DFT results

## K1 Li1 Nb1 O6 Ta1 in No. 5
PBE results
average distance from the K site to its 7 nearest neighbors: 2.812 Å